Simulation summary

Calculations on an O atom (bonded to 2 In, 1 Ga and 1 Zn; 3.80 Å from the defect) at interstitial H (charge +1; as a hydroxyl; nearest metals In at 2.5 Å, In at 2.7 Å, In at 2.8 Å, Zn at 2.9 Å and Zn at 3.1 Å) in amorphous In-Ga-Zn oxide (In:Ga:Zn = 2:1:3) with r²SCAN (remark: not checked against measurements; a learned potential made the glass; without the cell's charged background, about 0.2 eV higher per unit of positive charge; with the core hole its sign may differ) yield an initial-state contribution to the O 1s binding energy shift from the average over O atoms in the defect-free film of -0.04 eV and an O 1s BE shift (initial state only, same atom, defective minus pristine) of -0.04 eV.